{"formula": "Ni3S2", "sg": "R32", "case": "(01-12) surface, ending in half a plane of S over Ni", "xc": "r²SCAN", "directionally averaged tensile surface stress [N/m]": 0.5}
{"formula": "Cu2Mg2Sr3As4", "sg": "#164", "case": "point defect Cu_Mg", "xc": "DD-RSH-CAM", "trap level Et − Ev (0/1-) [eV]": 0.02, "trap depth Ec − Et (0/1-) [eV]": 1.12}
{"formula": "monoclinic HfO2", "sg": "P21/c", "case": "S on O's site", "xc": "HSE06", "metastable trap level Et − Ev (2+/1+) [eV]": 2.51, "metastable trap depth Ec − Et (2+/1+) [eV]": 3.18, "metastable trap level Et − Ev (1+/0) [eV]": 1.54, "metastable trap depth Ec − Et (1+/0) [eV]": 4.15}
{"formula": "Mo(S1−xSex)2 (x = 0.8855)", "sg": "#160", "case": "disordered solid solution", "xc": "HSE06", "band gap from the valence band maximum to the conduction band edge near k = (0.33, 0.34, 0.5) [eV]": 1.50, "band gap from the valence band maximum to the conduction band edge near k = (0.33, 0.33, 0) [eV]": 1.51}